First-principles data

Task: estimate the HSE06 result for SrGa2Al6 in P4/mmm, no. 123.
Answer: density of states within about 0.4 eV of the Fermi level 0.352 states/eV per atom